First-principles data

r2SCAN gives SrNiO3 (Pm-3m) a hyperbolic window width ΔE of 0.00 eV, a C* of 26, a CIE L* of 78, a CIELAB a* of -2, a b* (yellowness/blueness) of 26 and a lowest plasma energy ħω_p over all polarisations of 4.02 eV. r2SCAN predicts that cubic PaN (Fm$\bar{3}$m) has a hyperbolic window width ΔE of 0.00 eV, a C* of 27, a CIE L* of 75, a CIELAB a* of 4, a b* (yellowness/blueness) of 27 and a lowest plasma energy ħω_p over all polarisations of 4.61 eV. r2SCAN predicts that trigonal Sc$_{3}$Bi$_{2}$Se (P$\bar{3}$m1) has a hyperbolic window width ΔE of 0.12 eV, a C* of 2, a CIE L* of 71, a CIELAB a* of 1, a b* (yellowness/blueness) of 1 and a lowest plasma energy ħω_p over all polarisations of 2.07 eV. r2SCAN gives tetragonal Ta$_{2}$Sn (I4/mmm) a hyperbolic window width ΔE of 0.00 eV, a C* of 3, a CIE L* of 77, a CIELAB a* of 0.00, a b* (yellowness/blueness) of 3 and a lowest plasma energy ħω_p over all polarisations of 4.22 eV. r2SCAN predicts that rhombohedral Pd$_{3}$C (R$\bar{3}$c) has a hyperbolic window width ΔE of 0.00 eV, a C* of 2, a CIE L* of 74, a CIELAB a* of 2, a b* (yellowness/blueness) of 0.0 and a lowest plasma energy ħω_p over all polarisations of 3.64 eV. r2SCAN gives tetragonal SrCu$_{9}$Zn$_{2}$ (I4$_{1}$/amd) a hyperbolic window width ΔE of 0.00 eV, a C* of 12, a CIE L* of 87, a CIELAB a* of 6, a b* (yellowness/blueness) of 10 and a lowest plasma energy ħω_p over all polarisations of 4.21 eV. r2SCAN gives orthorhombic Ta$_{3}$SiN (Cmcm) a hyperbolic window width ΔE of 0.00 eV, a C* of 3, a CIE L* of 77, a CIELAB a* of 3, a b* (yellowness/blueness) of 0.0 and a lowest plasma energy ħω_p over all polarisations of 2.56 eV. r²SCAN+rVV10 predicts that orthorhombic TiTa$_{6}$Mo$_{5}$ (Cmmm) has a hyperbolic window width ΔE of 0.00 eV, a C* of 3, a CIE L* of 76, a CIELAB a* of 3, a b* (yellowness/blueness) of 0.0 and a lowest plasma energy ħω_p over all polarisations of 4.96 eV. r2SCAN predicts that cubic Pd$_{7}$Te (Fm$\bar{3}$m) has a hyperbolic window width ΔE of 0.00 eV, a C* of 7.2, a CIE L* of 85, a CIELAB a* of -2, a b* (yellowness/blueness) of 7 and a lowest plasma energy ħω_p over all polarisations of 2.72 eV. r²SCAN+rVV10 gives Ti$_{2}$InN MAX phase a hyperbolic window width ΔE of 0.00 eV, a C* of 5, a CIE L* of 78, a CIELAB a* of -3, a b* (yellowness/blueness) of 4 and a lowest plasma energy ħω_p over all polarisations of 3.39 eV. r2SCAN predicts that cubic Nb$_{2}$CuAl$_{3}$ (P4$_{3}$32) has a hyperbolic window width ΔE of 0.00 eV, a C* of 4, a CIE L* of 76, a CIELAB a* of 3, a b* (yellowness/blueness) of -2 and a lowest plasma energy ħω_p over all polarisations of 1.94 eV. r2SCAN predicts that Ta3Si (P42/n) has a hyperbolic window width ΔE of 0.00 eV, a C* of 3, a CIE L* of 78, a CIELAB a* of 0.00, a b* (yellowness/blueness) of 3 and a lowest plasma energy ħω_p over all polarisations of 1.63 eV.